First-principles data

| Formula | Space group | System | Theory | Result |
|---|---|---|---|---|
| Cd1 Cu1 Ge1 O4 | Pmc21 | - | LDA | net spin moment 0.1 Bohr magnetons per atom |
| BiSc3Se2Te4 | - | sheet | GGA-PBE | average nearest-neighbor distance 2.841 angstrom; vertical height h between the lowest and highest atoms 6.925 angstrom; lattice parameter a 4.088 angstrom; unit cell dimension b 7.190 angstrom; Sc–neighbour distance averaged over the 6 closest atoms 2.879 angstrom |
| C3 Nb2 Ti1 | P-3m1 | - | GGA-PBE | lattice parameter a 3.139 angstrom; lattice constant c 7.669 angstrom |
| ordered Ge2.5Si0.5C | P3m1 | neutral V(C) center (site 2 of 2), pure-element reservoirs, 32-atom supercell | MACE-MPA-0 (machine-learned potential) | energy of formation -1.5 eV |